DFT results

[r²SCAN] AgMnSe2 in R3m, (11-20) surface, 5.5 Å film (remark: not the ground state): E_vac − E_F = 5.17 eV
[HSE06] La2PdAs(001) surface in Cmcm, No. 63, thickness t = 6.5 Å: E_vac − E_F = 2.93 eV
[r²SCAN] RuCuAl4(101) surface in P4/nbm, No. 125, thickness t = 11.7 Å: E_vac − E_F = 4.71 eV
[r²SCAN] Ca2Al3(100) surface in Fdd2, No. 43, thickness t = 5.1 Å: E_vac − E_F = 2.69 eV
[PBEsol] Ti6Al2C, (111) film, about 14 Å thick (on the ordered crystal's own axes), with Cd for the outermost Al: E_vac − E_F = 4.39 eV
[SG4] Be6NiZn(11-20) surface in R-3m, No. 166, thickness t = 7.3 Å: E_vac − E_F = 4.93 eV
[optB88-vdW] Mg5Ni(110) surface in P4/mmm, No. 123, thickness t = 4.4 Å: E_vac − E_F = 3.57 eV
[r²SCAN] Mn3Zn2Ga2(100) surface in C2/m, No. 12, thickness t = 13.4 Å: E_vac − E_F = 4.20 eV